Formula; Space group; Case; Functional; Remark; Total magnetic moment per atom [Bohr magnetons per atom]
TiMn2O6; P-31m; (10-10) face, slab thickness = 4.1 Å; DFT-PBEsol; not the ground state; 0.44